DFT results

Ni$_3$Cr$_4$NbO$_{12}$ (#1), start: HSE06 by DFT (HSE06) → HSE06 band gap before the G0W0 quasiparticle correction 2.09 eV